First-principles data

r2SCAN meta-GGA run on Ru [P63/mmc, no. 194], Hf diffusion by exchange with a vacancy, on the Ru sublattice, in a pair with one Ru vacancy finished: net Bader charge of the Hf atom in the transition state = 1.62 e, magnetic moment of Hf at the transition state = 0.0 μ_B, V_rel (saddle point) = 4.3 Å³, shortest Hf–Ru separation in the transition-state geometry = 2.66 Å
LAK on r2SCAN geometries run on crystalline InGaZnO4 (R3m) at a substitutional Zr doping level of 1.4×10²¹/cm³ (Ga-site fraction 11.1%), non-SOC calculation, crystal with distinct Ga and Zn layers, ordered array of charge-neutral dopants, undoped lattice constants from r2SCAN (remark: the same calculation in HSE06 missed its lab check) finished: Fermi energy referenced to the VBM = 3.367 eV, increase in the optical absorption threshold energy = 1.399 eV, m*_opt (electrons) = 0.474 m0, unscreened free-carrier plasma energy = 1.99 eV
transition-state theory on rev-vdW-DF2//r2SCAN+rVV10 run on a-HfO2 slab with 6.7 surface OH per nm², tetrakis(ethylmethylamido)hafnium adsorbed on a full inhibitor layer of butanethiol (bound by BuSH + OH* → C4H9S* + H2O; 3.3 per nm²), cell footprint 1.19 nm², gas pressure set to 10 Pa (remark: not checked against measurements; one patch of a glass that a learned potential made; with estimated vibrations) finished: log10(equilibrium coverage) of the molecularly adsorbed species at 250 °C, as a fraction of sites and with reactions neglected = -10.0
r2SCAN on r2SCAN+rVV10 geometries run on adsorbate-free (111) surface of CoSi2 with Si/Co/Si as its top three atomic layers, C atom (bonded to 3 H and C; one of 3 alike) of intact adsorbed tBuNH2, coverage 0.91 × 10¹⁴ cm⁻² finished: atoms-in-molecules (AIM) charge on C in the ground state = -0.01 e, CLS_max − CLS_min for C 1s over like atoms (initial state) = 0.38 eV